ordered Li3Sb0.5As0.5 in P-6m2, superlattice, 1/1 stacking / PET-OMAD-S (machine-learned potential) / Θ_D (elastic): 378.8 K